Computed values

rev-vdW-DF2//r2SCAN+rVV10 predicts that the reaction O-H* + Si2H6 → O-SiH3* + SiH4 on amorphous HfO2 with 6.7 OH per nm² (1.19 nm² cell) (remark: not checked against measurements; one patch of a glass that a learned potential made) has a ΔE, separated reactants → adsorbed products of -1.31 eV, an overall energy change of reaction from isolated reactants to isolated products of -0.96 eV and an energy of desorption of the volatile product of 0.35 eV.

r2SCAN+rVV10 gives the reaction Ru(EtCp)2 → C14H17Ru* + H* (by C-H scission; Ru(EtCp)2 = bis(ethylcyclopentadienyl)ruthenium) at a full inhibitor layer of p-toluidine (bound by toluidine → C7H8N* + ½ H2; 4.0 per nm²), less one molecule per cell, on clean Cu(111) (1.48 nm² cell) (remark: not checked against measurements; the inhibitors move aside, over an unknown barrier) a ΔE, separated reactants → adsorbed products of -0.38 eV.

optB88-vdW//r2SCAN+rVV10 gives the reaction [C9H21NO3Si]H* + Ru(EtCp)2 → [C9H21NO3Si]Ru(EtCp)* + EtCpH (Ru(EtCp)2 = bis(ethylcyclopentadienyl)ruthenium) at a full inhibitor layer of (3-aminopropyl)triethoxysilane (bound by APTES → SiC9H22NO3* + H*; 1.7 per nm²) on amorphous Si3N4 surface with 4.3 NH2 nm⁻² and 4.3 NH nm⁻² (1.16 nm² cell) (remark: not checked against measurements; a spectator ligand has slipped on or left its metal; its edge-sharing tetrahedra may be unusually reactive; one patch of a glass that a learned potential made; the reference layer relaxed to a lower form; the slab has a lower form) a ΔE, separated reactants → adsorbed products of 2.02 eV.

optB88-vdW//r2SCAN+rVV10 predicts that the reaction [C6H5N]H* + Ru(EtCp)2 → [C6H5N]Ru(EtCp)* + EtCpH (Ru(EtCp)2 = bis(ethylcyclopentadienyl)ruthenium) at a full inhibitor layer of aniline (bound by aniline + OH* → C6H6N* + H2O; 2.7 per nm²), less one molecule per cell, on model native oxide of Mo: a-MoO3, 4.1 OH nm⁻² (1.46 nm² cell) (remark: not checked against measurements; one patch of a glass that a learned potential made; other bonds change too) has an overall energy change of reaction from isolated reactants to isolated products of -0.44 eV.

optB88-vdW//r2SCAN+rVV10 gives the reaction MoOCl4 → MoOCl3* + Cl* at a full inhibitor layer of aniline (bound by aniline → C6H6N* + ½ H2; 2.7 per nm²), less one molecule per cell, on clean W(110) (1.48 nm² cell) (remark: not checked against measurements) a ΔE, separated reactants → adsorbed products of -5.39 eV.

optB88-vdW//r2SCAN+rVV10 gives the reaction C5H7N2* + H2 → IMe + H* at a full inhibitor layer of 1,3-dimethylimidazol-2-ylidene (bound by IMe → C5H7N2* + ½ H2; 3.4 per nm²) on bare (100) face of TiN (1.78 nm² cell) (remark: r2SCAN+rVV10 missed its lab check on layers' densities and losses) a ΔE, separated reactants → adsorbed products of 0.18 eV, an overall energy change of reaction from isolated reactants to isolated products of 1.98 eV and an energy of desorption of the volatile product of 1.80 eV.

rev-vdW-DF2//r2SCAN+rVV10 gives the reaction Ru(tmm)(CO)3 → Ru(tmm)(CO)2* + CO* (Ru(tmm)(CO)3 = tricarbonyl(trimethylenemethane)ruthenium) at a full inhibitor layer of butyl(dimethylamino)dimethylsilane (bound by SiMe2(nBu)(NMe2) → SiC8H20N* + ½ H2; 1.9 per nm²) on clean Ru(0001) (1.57 nm² cell) (remark: not checked against measurements; the inhibitors move aside, over an unknown barrier) a ΔE, separated reactants → adsorbed products of -2.89 eV.

HSE06-D3(BJ)//r2SCAN+rVV10 gives the reaction Ge-H* + MoOCl4 → Ge-Cl* + MoHOCl3 on OH/H-terminated Si0.5Ge0.5(100) (Si-OH and Ge-H on every dimer, alternating from side to side along the row) (1.22 nm² cell) (remark: not checked against measurements; one random arrangement of the alloy) an overall energy change of reaction from isolated reactants to isolated products of -0.43 eV.

HSE06-D3(BJ)//r2SCAN+rVV10 predicts that the reaction O-H* + HfCp(NMe2)3 → O-Hf(C5H5)(NMe2)2* + HNMe2 (HfCp(NMe2)3 = (cyclopentadienyl)tris(dimethylamido)hafnium) at a full inhibitor layer of octylphosphonic acid (bound by OctPO3H2 + OH* → PC8H18O3* + H2O; 4.1 per nm²), less one molecule per cell, on amorphous SiO2 film surface with an areal OH density of 4.1/nm² (1.45 nm² cell) (remark: not checked against measurements; one patch of a glass that a learned potential made; the reference layer relaxed to a lower form; the slab has a lower form) has a ΔE, separated reactants → adsorbed products of 0.53 eV and an overall energy change of reaction from isolated reactants to isolated products of -0.18 eV.

HSE06-D3(BJ)//r2SCAN+rVV10 predicts that the reaction Si-H* + Mo(NtBu)2(NMe2)2 → Si-NMe2* + MoH(NtBu)2(NMe2) (Mo(NtBu)2(NMe2)2 = bis(tert-butylimido)bis(dimethylamido)molybdenum) on Si(100) (2×1) reconstructed surface with every dimer atom capped by one H (2.36 nm² cell) (remark: not checked against measurements) has a ΔE, separated reactants → adsorbed products of -0.67 eV, an overall energy change of reaction from isolated reactants to isolated products of -0.03 eV and an energy of desorption of the volatile product of 0.64 eV.

r2SCAN+rVV10 predicts that the reaction C3H9OSi* + H2O → C3H10OSi + OH* at a full inhibitor layer of (dimethylamino)trimethylsilane (bound by SiMe3(NMe2) + H* → SiC3H9* + C2H7N; 2.8 per nm²) on w-CoO(0001) with a bridging OH density of 5.7 × 10¹⁴ cm⁻² (Co native oxide model) (1.40 nm² cell) (remark: this method missed its lab check on layers' densities and losses) has a ΔE, separated reactants → adsorbed products of -0.21 eV, an overall energy change of reaction from isolated reactants to isolated products of 0.86 eV, a reaction energy including product desorption, relative to the separated reactants, with the surface annealed of 0.70 eV and an energy of desorption of the volatile product of 1.06 eV.

r2SCAN+rVV10 predicts that the reaction C4H9S* → C4H9* + S* at a full inhibitor layer of butanethiol (bound by BuSH → C4H9S* + ½ H2; 5.7 per nm²) on clean Ir(111) (1.59 nm² cell) (remark: this method missed its lab check on layers' densities and losses; the products may lie far above their lowest places) has a ΔE_rxn (adsorbed products) of 0.11 eV.

rev-vdW-DF2//r2SCAN+rVV10 predicts that the reaction [C4H9S]* + ZnEt2 → Et* + [C4H9S]ZnEt (ZnEt2 = diethylzinc) at a full inhibitor layer of butanethiol (bound by BuSH → C4H9S* + ½ H2; 5.9 per nm²) on clean Mo(110) (1.54 nm² cell) (remark: not checked against measurements) has an overall energy change of reaction from isolated reactants to isolated products of 2.72 eV.

HSE06-D3(BJ)//r2SCAN+rVV10 gives the reaction O-[C3H9Si]* + HfCl4 → O-HfCl3* + [C3H9Si]Cl at a full inhibitor layer of (dimethylamino)trimethylsilane (bound by SiMe3(NMe2) + H* → SiC3H9* + C2H7N; 2.8 per nm²), less one molecule per cell, on wurtzite ZnO(0001) surface hydroxylated with 5.6 OH/nm² at bridging sites (1.44 nm² cell) (remark: not checked against measurements; other bonds change too; the polar slab has an unscreened field) a ΔE, separated reactants → adsorbed products of -1.98 eV and an overall energy change of reaction from isolated reactants to isolated products of -1.73 eV.

optB88-vdW//r2SCAN+rVV10 predicts that the reaction Ru(tmm)(CO)3 → RuC7H6O3* (in which the surface's O-H bond parts; Ru(tmm)(CO)3 = tricarbonyl(trimethylenemethane)ruthenium) at a full inhibitor layer of butanethiol (bound by BuSH + OH* → C4H9S* + H2O; 5.8 per nm²), less one molecule per cell, on OH-terminated hexagonal La2O3(0001) at a coverage of 10.0 OH nm⁻² (1.20 nm² cell) (remark: not checked against measurements; other bonds change too; the slab has a lower form; the surface has many forms, and lower ones may exist) has a ΔE, separated reactants → adsorbed products of 1.34 eV.

RPBE//r2SCAN+rVV10 predicts that the reaction Mo(cht)(CO)3 → C10H7MoO3* + H* (by C-H scission; Mo(cht)(CO)3 = tricarbonyl(cycloheptatriene)molybdenum) on clean Co(0001) (0.84 nm² cell) (remark: not checked against measurements; other bonds change too) has a ΔE, separated reactants → adsorbed products of 0.97 eV.

r2SCAN+rVV10 predicts that the reaction O-[C6H12BO2]* + MoCl5 → O-MoCl4* + [C6H12BO2]Cl at a full inhibitor layer of pinacolborane (bound by HBpin + H* → BC6H12O2* + H2; 2.7 per nm²), less one molecule per cell, on amorphous Al2O3 film surface with an areal OH density of 7.2/nm² (1.11 nm² cell) (remark: not checked against measurements; one patch of a glass that a learned potential made; the slab has a lower form) has a ΔE, separated reactants → adsorbed products of -0.68 eV and an overall energy change of reaction from isolated reactants to isolated products of -0.09 eV.

ωB97M-V//r2SCAN+rVV10 gives the reaction O-H* + Hf(MeCp)2Me(OMe) → O-Hf(MeCp)2Me* + MeOH (Hf(MeCp)2Me(OMe) = methoxo(methyl)bis(methylcyclopentadienyl)hafnium) on OH-functionalized 4H-SiC(0001) with one group on each top-layer Si atom (0.98 nm² cell) (remark: not checked against measurements; on the hexagonally stacked one of this polytype's two terraces; the gaseous product is hardly bound there) a ΔE, separated reactants → adsorbed products of 0.60 eV.

rev-vdW-DF2//r2SCAN+rVV10 gives the reaction [C5H4N]* + MoCl5 → Cl* + [C5H4N]MoCl4* at a full inhibitor layer of pyridine (bound by pyridine → C5H4N* + ½ H2; 4.2 per nm²) on bare Pt(111) (1.67 nm² cell) (remark: not checked against measurements) a ΔE, separated reactants → adsorbed products of -0.14 eV.

ωB97M-V//r2SCAN+rVV10 predicts that the reaction O-H* + Ru(tmm)(CO)3 → O-Ru(CO)3(tmm·H)* (Ru(tmm)(CO)3 = tricarbonyl(trimethylenemethane)ruthenium) at a full inhibitor layer of ethanol (bound by EtOH + OH* → C2H5O* + H2O; 4.5 per nm²), less one molecule per cell, on hydroxylated monoclinic ZrO2(-111), with 4.5 bridging OH per nm² (1.33 nm² cell) (remark: not checked against measurements; other bonds change too) has a ΔE, separated reactants → adsorbed products of -0.97 eV.

optB88-vdW//r2SCAN+rVV10 predicts that the reaction Ru(CO)3(tmm·H)* + H2 → RuH(CO)3(tmm·H)* + H* (with that H on an atom that held the fragment) on amorphous WO3 with 4.1 OH per nm² (a model of tungsten's native oxide), carrying the product of O-H* + Ru(tmm)(CO)3 → O-Ru(CO)3(tmm·H)* (1.46 nm² cell) (remark: not checked against measurements; a product has no bond to the surface, and might desorb; one patch of a glass that a learned potential made; other bonds change too) has a reaction energy to the adsorbed products relative to the separated reactants (annealed surface) of -0.11 eV.